Formula; Method; Electron radiative capture coefficient [10⁻¹³ cm³/s]
Cd center in GaN; HSE06 momentum matrix elements and transition energies; 0.924